Computed values

Crystal, Space group, Case, Theory, Direction-averaged lattice thermal conductivity at 300 K from the phonon BTE with a machine-learning interatomic potential [W m-1 K-1], Lattice thermal conductivity along the most conductive direction at 300 K from the Boltzmann transport equation with a machine-learned potential [W m-1 K-1], "κL along the lowest-κ direction at 300 K (MLIP, BTE) [W m-1 K-1]", "κL,max/κL,min at 300 K (MLIP, BTE)", "Average isotopically pure lattice thermal conductivity at 300 K (BTE, machine-learning potential) [W m-1 K-1]", Average fractional linewidth Γ/ω at T = 300 K from the phonon BTE with an ML potential [%]
In2AlP3, Pc, temperature: 300, "Boltzmann equation in PET-MAD, on a structure that the potential relaxed and DFT didn't", 18.29, 20.16, 15.51, 1.30, 18.33, 0.56